Computed values

Within transition-state theory on HSE06-D3(BJ)//r2SCAN+rVV10, the reaction PH3(g) + H* → PH2* + H2(g) (exchange with a surface group; the two bonds swap partners) at a surface Si atom on Si(001)-(2×1)-H surface with the in-plane lattice strained +1.5% from its unstrained value (A = 2.44 nm² per surface cell) (remark: not checked against measurements) is found to have a log10 of the rate constant of crossing the barrier in s⁻¹ (from the adsorbed state, 800 °C) of 2.2.

Within transition-state theory on ωB97M-V//r2SCAN+rVV10, the reaction O-H* + Ti(OiPr)4 → O-Ti(OiPr)3* + iPrOH (first ligand exchange) on amorphous Ta2O5 with 4.7 OH per nm² (1.27 nm² cell) (remark: r2SCAN+rVV10 missed its lab check on barriers; one patch of a glass that a learned potential made; the products lie above the transition state) is found to have a log10 of the rate constant of crossing the barrier in s⁻¹ (from the adsorbed state, 100 °C) of 3.1, a log10 of the rate constant of crossing the barrier in s⁻¹ (from the adsorbed state, 200 °C) of 5.1, a log10 of the rate constant of crossing the barrier in s⁻¹ (from the adsorbed state, 300 °C) of 6.5 and a log10 of the rate constant of crossing the barrier in s⁻¹ (from the adsorbed state, 400 °C) of 7.4.

The etch step (*Ge)SiCl3 → *GeCl + SiCl2(g) (SiCl2 leaving; once the site has reacted with 2 HCl) on (2×1) Si0.5Ge0.5(100) with one chlorine atom chemisorbed on each atom of the surface dimers (starting coordination of the Si site: 3 Cl at 2.03, 2.03, 2.04 Å + 1 Ge at 2.43 Å, scissile bonds 2.03 and 2.43 Å, A_cell = 1.22 nm²) was studied in transition-state theory on rev-vdW-DF2//r2SCAN+rVV10 (remark: r2SCAN+rVV10 missed its lab check on barriers; includes the strain of a crowded layer; one random arrangement of the alloy), where its log10 of the rate constant of crossing the barrier in s⁻¹ (25 °C) equals -13.5, its log10 of the rate constant of crossing the barrier in s⁻¹ (250 °C) equals -1.8 and its log10 of the rate constant of crossing the barrier in s⁻¹ (600 °C) equals 4.4.

Within transition-state theory on r2SCAN+rVV10, the etch step (*O)3Si(CH3) + HF(g) + HF(g) → (*O)2SiF(CH3) + *OH + HF(g) (HF breaking the Si-O back bond, with a second HF as the proton's relay) on a-SiO2 surface at a coverage of 4.1 Si-CH3 nm⁻² (Si site with initial Si-O bond lengths of 1.61, 1.64 and 1.66 Å and Si-C of 1.84 Å, cleavage of the 1.66 Å bond, 1.45 nm² surface cell) (remark: this method missed its lab check on barriers; may include the release of crowding strain; one patch of a glass that a learned potential made; one site of one small amorphous model) is found to have a log10 of the rate constant of crossing the barrier in s⁻¹ (from the adsorbed state, 25 °C) of -5.4, a log10 of the rate constant of crossing the barrier in s⁻¹ (from the adsorbed state, 250 °C) of 1.6 and a log10 of the rate constant of crossing the barrier in s⁻¹ (from the adsorbed state, 600 °C) of 5.1.

Within transition-state theory on rev-vdW-DF2//r2SCAN+rVV10, the reaction N-SiH(NMe2)2* + N2H4 → N-SiH(NMe2)(NHNH2)* + HNMe2 (co-reactant's ligand exchange; following N-H* + SiH(NMe2)3 → N-SiH(NMe2)2* + HNMe2; the grafted Si is bonded to one NH of the surface) on β-Si3N4(0001) with mixed NH2 (6.0 per nm²) and NH (6.0 per nm²) termination (A = 1.50 nm² per surface cell) (remark: r2SCAN+rVV10 missed its lab check on barriers; a higher saddle may lie on the way) is found to have a log10 of the rate constant of crossing the barrier in s⁻¹ (from the adsorbed state, 300 °C) of -0.5 and a log10 of the rate constant of crossing the barrier in s⁻¹ (from the adsorbed state, 400 °C) of 1.3.

The reaction Br* + H* → HBr(g) (recombinative desorption) at the two atoms of one dimer (Ge-Br and Ge-H) on otherwise H-terminated Ge(001)-(2×1) (A = 2.56 nm² per surface cell) was studied in transition-state theory on rev-vdW-DF2//r2SCAN+rVV10 (remark: r2SCAN+rVV10 missed its lab check on barriers; the products lie above the transition state; the saddle may be that of another motion), where its log10 of the rate constant of crossing the barrier in s⁻¹ (300 °C) equals 0.3, its log10 of the rate constant of crossing the barrier in s⁻¹ (400 °C) equals 2.4 and its log10 of the rate constant of crossing the barrier in s⁻¹ (500 °C) equals 3.9.